DFT results

When a CO overlayer on the Al/Cu-terminated θ-CuAl₂(101) surface (supercell area of 1.41 nm²) is calculated with optB88-vdW//rev-vdW-DF2 (remark: not checked against measurements; the surface itself rearranges), the mean adsorption energy per adsorbate (negative if bound) (8.5 per nm²) is -0.83 eV, the mean adsorption energy per adsorbate (negative if bound) (10.7 per nm²) is -0.77 eV and the mean adsorption energy per adsorbate (negative if bound) (12.8 per nm²) is -0.71 eV.

When adsorbed N(CH₃)₃ on Al/Cu-terminated η2-CuAl(001), axes b < c < a (supercell area of 1.23 nm²) is calculated with RPBE//rev-vdW-DF2 (remark: not checked against measurements), the mean adsorption energy per adsorbate (negative if bound) (0.8 per nm²) is -0.41 eV, the mean adsorption energy per adsorbate (negative if bound) (1.6 per nm²) is -0.32 eV and the mean adsorption energy per adsorbate (negative if bound) (2.4 per nm²) is -0.17 eV.

We ran optB88-vdW//rev-vdW-DF2 on an adlayer of cod on Ir(100) (1.19 nm² cell, cod: 1,5-cyclooctadiene) (remark: not checked against measurements) and found that its mean adsorption energy per adsorbate (negative if bound) (0.8 per nm²) is -2.72 eV, its mean adsorption energy per adsorbate (negative if bound) (1.7 per nm²) is -2.70 eV and its mean adsorption energy per adsorbate (negative if bound) (3.4 per nm²) is -2.19 eV.

When PF₃ on Rh(100) (supercell area of 1.16 nm²) is calculated with RPBE//rev-vdW-DF2, the mean adsorption energy per adsorbate (negative if bound) (0.9 per nm²) is -1.27 eV, the mean adsorption energy per adsorbate (negative if bound) (1.7 per nm²) is -1.25 eV, the mean adsorption energy per adsorbate (negative if bound) (2.6 per nm²) is -1.25 eV, the mean adsorption energy per adsorbate (negative if bound) (3.4 per nm²) is -1.24 eV, the mean adsorption energy per adsorbate (negative if bound) (4.3 per nm²) is -1.16 eV and the mean adsorption energy per adsorbate (negative if bound) (5.2 per nm²) is -0.91 eV.

We ran r²SCAN+rVV10//rev-vdW-DF2 on an adlayer of CO on Al-terminated Ni2Al3(10-11) (1.21 nm² cell) (remark: not checked against measurements) and found that its mean adsorption energy per adsorbate (negative if bound) (0.8 per nm²) is -1.64 eV, its mean adsorption energy per adsorbate (negative if bound) (4.1 per nm²) is -1.28 eV, its mean adsorption energy per adsorbate (negative if bound) (5.8 per nm²) is -1.18 eV, its mean adsorption energy per adsorbate (negative if bound) (9.9 per nm²) is -0.91 eV and its mean adsorption energy per adsorbate (negative if bound) (12.4 per nm²) is -0.81 eV.